Calculated properties

crystal & symmetry & case & method & remark & total spin magnetic moment of the cell [μB] & largest on-site spin moment [μB] \\
\hline
Ge$_2$N$_4$Si & #9 & neutral nitrogen vacancy (VN) (site 2 of 4), calculated in a cell of 28 atoms & revPBE+D3 & - & 1 & 0.326 \\
KPt2S3 & R-3m & P substituting for S, 1 in 12 & PBEsol & doubtful & 0.469 & 0.076 \\
F$_6$K$_2$MgZn & #225 & substitutional thallium on the magnesium site (TlMg), 14.3% Tl doping & PBEsol & - & 1 & 0.181 \\
Ba$_3$S$_2$Se & #187 & substitutional lanthanum on the barium site (LaBa) (next to 3 S and 3 Se), 16.7% La doping & PBEsol & doubtful & 0.500 & 0.125 \\
Hf$_3$S$_5$Se$_3$Ti & #156 & substitutional bismuth on the titanium site (BiTi), 1/4 substitution & vdW-DF2 & doubtful & 0.419 & 0.055 \\
W4Se5Te3 & P3m1 & I substituting for Se (site 3 of 5), 20% I & LDA & doubtful & 0.098 & 0.050 \\
HfO$_8$Zr$_3$ & #121 & substitutional tantalum on the zirconium site (TaZr) (site 1 of 2), 1/12 substitution & RPBE & - & 0.949 & 0.631 \\
wurtzite indium(III) nitride & - & substitutional carbon on the nitrogen site (CN), 5.56% C doping & PBE & doubtful & 0.356 & 0.063 \\
KLaO$_2$ & #166 & neutral potassium vacancy (VK), calculated in a cell of 28 atoms & PBE+D3(BJ) & - & 1 & 0.118 \\
Ga$_2$InP$_3$ & #4 & neutral indium vacancy (VIn), calculated in a cell of 24 atoms & vdW-DF-cx & doubtful: the moment doesn't fit the electron count, so bands are partly filled on this k-mesh & 0.619 & 0.122 \\
Li$_2$NbO$_6$Ta & #146 & neutral lithium-on-niobium antisite defect (LiNb), calculated in a cell of 40 atoms & PBE & - & 4 & 0.897 \\
Ga$_2$N$_3$Y & #156 & substitutional manganese on the gallium site (MnGa) (site 2 of 2), 1/8 substitution & WC & - & 4 & 3.584 \\